## NiRhZnAl (F-43m, cubic)
r²SCAN results
E_form: -0.64 eV per atom

## NaBa2O(BO3) (C2/c, monoclinic)
r²SCAN results
E_form: -2.69 eV per atom

## Y2ZrO4S (R-3m, rhombohedral)
HSE06 results
calculated Eg (direct): 4.74 eV

## Li2Mn4CdP4 (P-4m2, tetragonal)
r²SCAN results
largest atomic magnetic moment: 3.79 Bohr magnetons
μ0M: 0.00 T
min(E_non-FM) − EFM: -521 meV per magnetic atom

## NiCoTe2 (P-3m1, trigonal)
r²SCAN results
mean atomic volume: 18.6 Å3/atom

## CoTiO2(OH)3 (P1, triclinic), compare: mixture
LDA results
V0 (LDA): 8.08 Å3/atom
E_f (LDA): -1.899 eV per atom

## CsTaF6 (Fm-3m, cubic)
GGA-PBE results
E_form: -3.30 eV per atom

## CoSbSe2S (Pnma, orthorhombic)
r2SCAN+rVV10 results
E_form: -0.34 eV per atom